[r2SCAN+rVV10] Tl6TeS2 (P31m): formation energy per atom = -0.4 eV/atom
[r2SCAN+rVV10] monoclinic Na₃O₂PS₂ (#8): formation energy per atom = -1.7 eV/atom
[DFT-r2SCAN] La2MgO4 (I4/mmm): formation energy per atom = -3.4 eV/atom
[rev-vdW-DF2] tetragonal Li₂MgSb₂Zn (#122): formation energy per atom = -0.5 eV/atom
[r2SCAN+D4] orthorhombic I₂O₅ (#60): formation energy per atom = -0.2 eV/atom [measured: I2O5 (P21/c): formation enthalpy = -158.1 kJ/mol (298 K)]
[DFT-r2SCAN] CaMgPd5 (I-4m2): formation energy per atom = -0.5 eV/atom
[DFT-r2SCAN] tetragonal Ca₃Zn₂ (#127): formation energy per atom = -0.2 eV/atom